Calculated properties

| compound | symmetry | system | theory | remark | substitution energy [eV] |
|---|---|---|---|---|---|
| I$_6$LaNaTl$_2$ | R3, No. 146 | $\mathrm{Cd_{Na}}$, 1/4 substitution | r2SCAN+rVV10 | doubtful: a missing or small moment may come from starting with too little spin, or none | 2.91 |